First-principles data

| formula | space group | case | method | remark | result |
|---|---|---|---|---|---|
| m-HfO2 | - | magnesium–hydrogen defect pair (Mg_{Hf}–H_{i}), net spin 1 μB at charge 0 and 0 μB at charge -1 | DD-r²SCAN | one charge is never the lowest (negative U); from an extrapolated curve; such values missed their lab check | Franck–Condon energy E_FC in final charge state 0, from the ground-state geometry of initial charge state -1 1.28 eV; Huang–Rhys factor for lattice relaxation after the charge-state change -1 → 0, evaluated in charge state 0 39 |
| α-quartz SiO2 | P3_221, #154 | boron–phosphorus defect pair (BSi–PSi), net spin 0 μB at charge 0 and 1 μB at charge -1, in a metastable form at charge 0 | DD-r²SCAN | one charge is never the lowest (negative U); the carrier changes its orbital on the way; from an extrapolated curve; such barriers missed their lab check, and real ones can be far lower | classical electron capture barrier at charge 0 from the configuration coordinate diagram 0.63 eV; Marcus electron-capture barrier, q = 0 0.54 eV; ΔE_b for h⁺ capture (Marcus), initial charge state -1 1.54 eV |